With HISS, we obtain for interstitial O near the a-HfO2/a-SiO2 interface (depth of 0.3 Å in amorphous HfO2 from interface 2, 2 O neighbor(s) in charge state +2, 1 Hf and 1 Si neighbor(s) in charge state -2) (remark: one site in one model; shallow levels aren't counted; includes a wider rearrangement of the stack; probably a metastable form; its depth differs with its charge) a stable charge state at the a-HfO2 VBM of 2 e and a defect charge state with the Fermi level at the conduction band edge of amorphous HfO2 of -2 e.
Calculations on V_O near the a-HfO2/a-Al2O3 interface (z = 5.1 Å into a-Al2O3 (z = 0 at interface 2), bonding neighbors: 3 Al) with TASK (remark: one site in one model; shallow levels aren't counted; a lower structure may be missing) yield a stable charge state at the a-HfO2 VBM of 2 e and a defect charge state with the Fermi level at the conduction band edge of amorphous HfO2 of 0.00 e.